When ordered Al0.5Ga0.5VO4 (space group C2/m) is calculated with r2SCAN, the ΔEf is -2.59 eV atom⁻¹.

We ran r2SCAN on KBiF4 (space group P4/mmm) and found that its ΔEf is -2.79 eV atom⁻¹.